{"compound": "Fe2Co3Ga", "space_group": "P-3m1", "system": "(10-10) surface, 6.9 Å film", "method": "r2SCAN", "density of states within about 0.2 eV of the Fermi level [states/eV per atom]": 0.411, "largest spin moment on one atom [μB]": 3.195}
{"compound": "Ag2 Mn1 S4 Sn1", "space_group": "I-42m, no. 121", "method": "AM05", "density of states within about 0.4 eV of the Fermi level [states/eV per atom]": 0.143, "spin polarisation near the Fermi level [%]": 45.64, "largest spin moment on one atom [μB]": 4.171}
{"compound": "SrMg4Ge3", "space_group": "P4/mmm", "system": "neutral Ge vacancy (8-fold site), 32-atom cell", "method": "rVV10", "density of states within about 0.4 eV of the Fermi level [states/eV per atom]": 0.276}
{"compound": "Pt1 Rh3", "space_group": "I4/mmm, no. 139", "system": "neutral vacant Rh site (site 2 of 2), supercell size: 32 atoms, chemical potential limit: Pt-rich", "method": "PBEsol", "formation energy [eV]": 1.7}
{"compound": "Ba2YPd3Sb4", "space_group": "C222", "system": "Pt substituting for Pd (4-fold site), 1 in 9", "method": "MS-PBEl", "density of states within about 0.4 eV of the Fermi level [states/eV per atom]": 0.366}
{"compound": "Cd1 P1 Sb1", "space_group": "C2, no. 5", "method": "r2SCAN", "volume [Å³/atom]": 27}
{"compound": "WN2", "space_group": "P6422", "method": "r2SCAN+D3(BJ)", "formation energy [eV/atom]": -0.3}
{"compound": "tetragonal rutile VO2", "system": "(1 0 0) surface plane, 4.5 Å thick", "method": "LDA", "remark": "doubtful: it includes the strain energy of another functional's geometry", "surface energy [J/m2]": 1.1}
{"compound": "ordered Ga0.75Al0.25P", "space_group": "P-1, no. 2", "system": "neutral Al on the P site (site 1 of 4), 32-atom simulation cell", "method": "HSE06", "calculated gap between filled and empty levels [eV]": 0.000}
{"compound": "Cl4 Pa1", "space_group": "I41/amd, no. 141", "system": "(1 1 0) surface plane, 11.7 Å thick", "method": "HISS", "magnetic moment [μB/atom]": 0.2}
{"compound": "Ga4BP5", "space_group": "R3m", "system": "(11-20) surface, 7.4 Å film", "method": "LDA", "remark": "doubtful: it includes the strain energy of another functional's geometry", "surface energy [J/m2]": 0.9}
{"compound": "CaNbB4", "space_group": "P6/mmm", "system": "(11-20) surface, 9.3 Å film", "method": "SOGGA", "remark": "doubtful: it includes the strain energy of another functional's geometry", "surface energy [J/m2]": 2.9}
{"compound": "P1 Pd6 S7 Y2", "space_group": "R3, no. 146", "system": "distant pair", "method": "rSCAN", "density of states within about 0.4 eV of the Fermi level [states/eV per atom]": 0.236}
{"compound": "CaLaPdAu", "space_group": "F-43m", "system": "(110) surface, 7.6 Å film", "method": "HSEsol+SOC", "work function [eV]": 2.9}
{"compound": "Ca1 Li4 Sb2", "space_group": "R-3m, no. 166", "method": "r2SCAN+rVV10", "calculated band gap [eV]": 1.0}
{"compound": "Cu4 Pt5", "space_group": "I4/mmm, no. 139", "system": "(1 0 0) surface plane, 8.1 Å thick", "method": "r2SCAN+D3(BJ)-ATM", "work function [eV]": 4.9}